Computed values

## infinite-layer BaCuO₂
BLYP results
wavenumber of the lowest-lying optical phonon at the Brillouin zone centre (negative if imaginary): 126.6 cm⁻¹